DFT results

With DFT-r2SCAN, we obtain for Ni3IrSi2 [Pmc21] a bulk modulus B_0 of 239 GPa.
With DFT-r2SCAN, we obtain for AlSiO3(OH) phase Egg a bulk modulus B_0 of 140 GPa.
Calculations on C34H24N6O10Zn2 [P-1, #2] with r2SCAN+rVV10 yield a bulk modulus B_0 of 18 GPa.
Calculations on Y8Ge3AsTe4 [R-3m, #166] with r2SCAN+rVV10 yield a bulk modulus B_0 of 69 GPa.
With DFT-r2SCAN, we obtain for Pd4Au3Al [I4/mmm, #139] a bulk modulus B_0 of 170 GPa.
Calculations on Ca4ZrNb3N8 [R-3m, #166] with DFT-r2SCAN yield a bulk modulus B_0 of 197 GPa.
Calculations on La3RhO7 [Cmcm, #63] with DFT-r2SCAN yield a bulk modulus B_0 of 121 GPa.
With DFT-r2SCAN, we obtain for CaCoIrGe2 [I-4m2, #119] a bulk modulus B_0 of 107 GPa.
Calculations on MnCo5Al4 [P4/mmm, #123] with DFT-r2SCAN yield a bulk modulus B_0 of 183 GPa.
Calculations on PtAuGa2 [Pmc21, #26] with DFT-r2SCAN yield a bulk modulus B_0 of 126 GPa.
Calculations on MnSb2O4 [P42/mbc] with r2SCAN+U yield a bulk modulus B_0 of 47 GPa.
With DFT-r2SCAN, we obtain for BaZn(SeO4)2 [R-3, #148] a bulk modulus B_0 of 54 GPa.
With DFT-r2SCAN, we obtain for Zr2CoGa8 [P4/mmm, #123] a bulk modulus B_0 of 112 GPa.
With DFT-r2SCAN, we obtain for Sc4Co [I41/amd, #141] a bulk modulus B_0 of 64 GPa.
Calculations on Zr5PdSb3 [P63/mcm, #193] with DFT-r2SCAN yield a bulk modulus B_0 of 125 GPa.
With DFT-r2SCAN, we obtain for Sr2BN2Br [R-3m, #166] a bulk modulus B_0 of 49 GPa.
With r2SCAN+U, we obtain for Sr3Ca5Mn3Fe5O24 [P1, #1] a bulk modulus B_0 of 170 GPa.
Calculations on ZnAlON [Pca21, #29] with DFT-r2SCAN yield a bulk modulus B_0 of 138 GPa.
With r2SCAN+rVV10, we obtain for C10H10N2O4 [P21/c, #14] a bulk modulus B_0 of 12 GPa.
Calculations on Sr2CaUO6 [P21/c] with DFT-r2SCAN yield a bulk modulus B_0 of 109 GPa.
With DFT-r2SCAN, we obtain for Zr3AuAl3Ge2 [P-62m, #189] a bulk modulus B_0 of 130 GPa.
With r2SCAN+rVV10, we obtain for BaSr3Pd [I4mm, #107] a bulk modulus B_0 of 15 GPa.
With DFT-r2SCAN, we obtain for Y2CuZnAs2O2 [P-4m2, #115] a bulk modulus B_0 of 86 GPa.
Calculations on germanium monoxide (GeO) [Pmn21, #31] with r2SCAN+rVV10 yield a bulk modulus B_0 of 37 GPa.